Calculated properties

According to HSE06 on r²SCAN geometries, an In atom (bonded to 6 O; 2.61 Å from the defect) at interstitial H (charge +1; as a hydroxyl; nearest metals Zn at 2.3 Å, Ga at 2.4 Å, Zn at 2.4 Å, In at 2.6 Å and Zn at 2.7 Å) in amorphous InGaZnO4 cooled from the melt at 3 K/ps (remark: such values missed their lab check, which had only other elements; a learned potential made the glass) has a quadrupole coupling C_Q of ¹¹⁵In of -92 MHz.

According to LAK on r²SCAN geometries, an In atom (bonded to 5 O at 2.10 to 2.30 Å) in a-InGaZnO (In:Ga:Zn = 4:2:3) (quenched structure 6, no defects) (remark: such values missed their lab check, which had only other elements; a learned potential made the glass) has a quadrupole coupling C_Q of ¹¹⁵In of 215 MHz.